Calculated properties

Q: What does MACE-MPA-0 (machine-learned potential) give for a neutral Zn vacancy in FeZn2Al6 (P-62m) (27-atom cell, from the pure elements)?
A: The formation energy E_f is 0.88 eV.

Task: estimate the GAM result for a neutral Al-on-Sb antisite (next to 1 Al and 3 Ga) in Ga4Al3Sb7 (R3) (28-atom cell, from the pure elements) (remark: doubtful: it includes the strain energy of another functional's geometry).
Answer: formation energy E_f 2.81 eV

Q: What does BEEF-vdW give for a neutral vacant Sb site (Va_Sb) (site 3 of 7) in triclinic In2Ga5Sb7 (P1) (pure-element reservoirs, 28-atom supercell) (remark: doubtful: it includes the strain energy of another functional's geometry)?
A: The formation energy E_f is 1.43 eV.

Q: What does MACE-MPA-0 (machine-learned potential) give for a neutral Hg vacancy in Ba2HgPSb (P-1) (30-atom cell, from the pure elements)?
A: The formation energy E_f is 1.20 eV.